- Pb3SnTe4 in C2/m, +0.5% biaxial strain in the (001) plane: PBEsol calculated smallest direct gap 0.414 eV
- C14H10In2Cl4O4 in P-1: r²SCAN+D3(BJ) volume 13 Å³ per atom
- Co2Pt2NiAl in C2/m, spins parallel: PBEsol+SOC magnetic moment 0.6 μB per atom
- Pb2GeBeTe4 in Cmmm: HSE06 (remark: doubtful: it includes the strain energy of another functional's geometry) formation energy -0.1 eV per atom
- FePtPdTe6 in P312: HSE06 calculated band gap 0.0 eV
- MnMgSi in P4/nmm: PET-OMat-S (machine-learned potential) lowest optical phonon at the zone centre (negative if imaginary) 177.9 cm⁻¹
- PtPd2Ti3Ge2Si in Amm2: PBEsol calculated band gap 0.0 eV
- As4Te3 in R-3m, biaxially strained by +0.8% in the (0001) plane: OFR2 density of states within about 0.2 eV of the Fermi level 0.072 states/eV per atom